{"compound": "InAlCTe", "space_group": "R3m", "system": "(11-20) surface, 3.6 Å film", "method": "DFT-PBE", "surface energy σ [J/m2]": 0.30}